Crystal, Symmetry, Theory, Result
Pd5Si, Cmmm, GGA-PBEsol, ΔEf -0.31 eV per atom
BaCu2Ge, P63/mmc, HISS, density of states N(E) averaged over approximately EF ± 0.2 eV 0.253 states/eV per atom